Computed values

DFT-r2SCAN predicts that CsRbK4Te2H2 (space group I4/mmm) (-1.5% uniaxial strain along [110]) has a calculated smallest direct gap of 2.814 eV.
DFT-PBEsol gives W2IrRu (space group P4/mmm) (remark: without LO-TO splitting) a highest phonon wavenumber at q = 0 (without LO–TO splitting) of 220 cm-1.
DFT-r2SCAN gives Zr5Ta (space group P-62m) (remark: doubtful: the cell is unstable against strain in DFT) an elastic stiffness constant C11 of 112.5 GPa, an elastic stiffness constant C12 of 123.5 GPa, an elastic stiffness constant C13 of 75.97 GPa, an elastic stiffness constant C33 of 191.8 GPa and an elastic stiffness constant C44 of 22.75 GPa.
DFT-r2SCAN predicts that CoGeSTe (space group Cm) has a lowest Γ-point phonon frequency excluding acoustic modes (imaginary reported as negative) of -80.72 cm-1.
PET-OMAD-S (machine-learned potential) gives TiNiSi4 (space group R-3m) an elastic stiffness constant C44 of 97.08 GPa, a ν_VRH of 0.284, a longitudinal wave velocity of the polycrystalline aggregate of 7.390 km/s, a transverse sound velocity vt of the polycrystalline aggregate of 4.057 km/s and a Debye temperature from elastic wave velocities of 553.4 K.
rVV10 predicts that LaBr2 (space group R3m) (-1.2% biaxial strain parallel to (0001)) (remark: without LO-TO splitting) has a highest phonon wavenumber at q = 0 (without LO–TO splitting) of 182 cm-1.
DFT-HSE06 predicts that AgAl4 (space group R-3m) (uniaxially strained by +1% along [11-20]) (remark: without LO-TO splitting) has a highest phonon wavenumber at q = 0 (without LO–TO splitting) of 330 cm-1.
optPBE-vdW gives KLiSe (space group P-6m2) (remark: without LO-TO splitting) a highest phonon wavenumber at q = 0 (without LO–TO splitting) of 364 cm-1.
DFT-r2SCAN gives TaO (space group P4/nmm) a cell length a of 2.850 angstrom, a c-axis length of 5.638 angstrom, a ρ of 14.29 g/cm^3, a ⟨dNN⟩ of 2.186 angstrom, a distance from tantalum to the closest atom in its first coordination shell of 2.186 angstrom and a largest Ta–ligand distance in the first coordination shell of 2.406 angstrom.
AM05 gives ordered NaAl0.5Ga0.5S2 (space group I-4) a hole effective mass (harmonic mean over directions) of 0.743 m_e.
DFT-HSE06 predicts that Ca3Zn (space group Pm-3m) (remark: doubtful) has an average band velocity magnitude at EF of 3.809 10⁵ m/s.
DFT-HSE06 gives CaNbNO2 (space group I4cm) a mean atomic volume of 12 Å^3/atom.
DFT-PBEsol predicts that RbGaC2O6 (space group R-3) has a lowest Γ-point phonon frequency excluding acoustic modes (imaginary reported as negative) of 79.49 cm-1, a relative permittivity εr (electronic contribution, averaged over directions) of 2.793, a zero-frequency electronic refractive index (directional average) of 1.671 and a birefringence (ne − no) of -0.222.
PET-OMat-S (machine-learned potential) gives HfVGe2 (space group Imm2) (remark: without LO-TO splitting) a highest phonon wavenumber at q = 0 (without LO–TO splitting) of 293 cm-1.
PET-OMAD-S+D3(BJ) (machine-learned potential) predicts that KAlTe2 (space group I-42d) (remark: doubtful: it relaxed to a cell whose proportions differ from the given one's by over 8%) has an elastic stiffness constant C11 of 56.67 GPa, an elastic stiffness constant C12 of 22.78 GPa, an elastic stiffness constant C13 of 15.23 GPa, an elastic stiffness constant C33 of 20.49 GPa and an elastic stiffness constant C44 of 7.41 GPa.
DFT-r2SCAN gives AlRhF6 (space group R-3) a transverse sound velocity vt of the polycrystalline aggregate of 3.341 km/s and a Debye temperature from elastic wave velocities of 490.3 K.